Computed values

We ran r2SCAN on LaIr4B4 (space group P42/n) and found that its n(La 5d) per atom summed over filled states is 2.0, its centroid of the occupied La 5d PDOS (EF = 0) is -3.57 eV, its n(La 4f) per atom summed over filled states is 0.2, its centroid of the occupied La 4f PDOS (EF = 0) is -2.38 eV, its n(Ir 5d) per atom summed over filled states is 7.8 and its centroid of the occupied Ir 5d PDOS (EF = 0) is -4.00 eV.
We ran r2SCAN+rVV10 on PtS3Te4Y8 (space group R-3m, no. 166) and found that its mean atomic volume is 25.5 Å³ per atom.
We ran r2SCAN+rVV10 on Ag4AsSb3Sr2 (space group P-4m2, no. 115) and found that its electric field gradient (EFG) Vzz at strontium nuclei is 1.83 ×10²¹ V/m², its Sr quadrupolar asymmetry parameter ηQ is 0.11, its Sr quadrupolar coupling magnitude is 13.5 MHz, its highest pure quadrupole resonance frequency of strontium is 2.25 MHz, its electric field gradient (EFG) Vzz at arsenic nuclei is -17.2 ×10²¹ V/m² and its As quadrupolar asymmetry parameter ηQ is 0.00.
When Os4P12Pu (space group Im-3, no. 204) is calculated with r2SCAN, the N(EF) including spin-orbit coupling is 0.12 per eV per atom.